With r2SCAN+SOC, we obtain for Sr4AsNTe (Cmcm) a valence spin splitting of 0.00 meV, a valence spin splitting coefficient α of 0.00 eV Å, a conduction spin splitting of 0.00 meV and a conduction spin splitting coefficient α of 0.00 eV Å.

With r2SCAN+SOC, we obtain for PdSb2S4 (P21/c) a valence spin splitting of 0.00 meV, a valence spin splitting coefficient α of 0.00 eV Å, a conduction spin splitting of 0.00 meV and a conduction spin splitting coefficient α of 0.00 eV Å.

Calculations on C10H9FN2O4 (P-1) with r2SCAN+SOC yield a valence spin splitting of 0.00 meV, a valence spin splitting coefficient α of 0.00 eV Å, a conduction spin splitting of 0.00 meV and a conduction spin splitting coefficient α of 0.00 eV Å.

With r2SCAN+SOC, we obtain for NaPtAlO4 (Imma) a valence spin splitting of 0.00 meV, a valence spin splitting coefficient α of 0.00 eV Å, a conduction spin splitting of 0.00 meV and a conduction spin splitting coefficient α of 0.00 eV Å.

Calculations on KInBrCl (P4mm) with r2SCAN+SOC yield a valence spin splitting of 4 meV, a valence spin splitting coefficient α of 0.31 eV Å, a conduction spin splitting of 14 meV and a conduction spin splitting coefficient α of 0.47 eV Å.

Calculations on Se2Br2 (Aea2) with r2SCAN+SOC yield a valence spin splitting of 12 meV, a conduction spin splitting of 32 meV and a conduction spin splitting coefficient α of 0.23 eV Å.

Calculations on MgZnPo2 (I-42d) with r2SCAN+SOC yield a valence spin splitting of 0.00 meV, a conduction spin splitting of 0.00 meV and a conduction spin splitting coefficient α of 0.07 eV Å.

Calculations on Rb3AuGe4 (Pmmn) with r2SCAN+SOC yield a valence spin splitting of 0.00 meV, a valence spin splitting coefficient α of 0.00 eV Å, a conduction spin splitting of 0.00 meV and a conduction spin splitting coefficient α of 0.00 eV Å.

Calculations on TlAgBe2F6 (C2/c) with r2SCAN+SOC yield a valence spin splitting of 0.00 meV, a valence spin splitting coefficient α of 0.00 eV Å, a conduction spin splitting of 0.00 meV and a conduction spin splitting coefficient α of 0.00 eV Å.

Calculations on C10H18N4O4S3 (P-1) with r2SCAN+SOC yield a valence spin splitting of 0.00 meV, a valence spin splitting coefficient α of 0.00 eV Å, a conduction spin splitting of 0.00 meV and a conduction spin splitting coefficient α of 0.00 eV Å.

Calculations on AsP5 (Cm) with r2SCAN+SOC yield a valence spin splitting of 5 meV, a conduction spin splitting of 0.00 meV and a conduction spin splitting coefficient α of 0.16 eV Å.

Calculations on MgGeF6·6H2O (P21/c) with r2SCAN+SOC yield a valence spin splitting of 0.00 meV, a valence spin splitting coefficient α of 0.00 eV Å, a conduction spin splitting of 0.00 meV and a conduction spin splitting coefficient α of 0.00 eV Å.

Calculations on Na3LiAg4Cl8 (R-3m) with r2SCAN+SOC yield a valence spin splitting of 0.00 meV, a valence spin splitting coefficient α of 0.00 eV Å, a conduction spin splitting of 0.00 meV and a conduction spin splitting coefficient α of 0.00 eV Å.

With r2SCAN+SOC, we obtain for C3H2K2O5 (P21/c) a valence spin splitting of 0.00 meV, a valence spin splitting coefficient α of 0.00 eV Å, a conduction spin splitting of 0.00 meV and a conduction spin splitting coefficient α of 0.00 eV Å.

Calculations on Sr3MoN4 (C2/c) with r2SCAN+SOC yield a valence spin splitting of 0.00 meV, a valence spin splitting coefficient α of 0.00 eV Å, a conduction spin splitting of 0.00 meV and a conduction spin splitting coefficient α of 0.00 eV Å.

Calculations on KLiAgPS4 (I-4) with r2SCAN+SOC yield a valence spin splitting of 0.00 meV, a valence spin splitting coefficient α of 0.05 eV Å and a conduction spin splitting of 0.00 meV.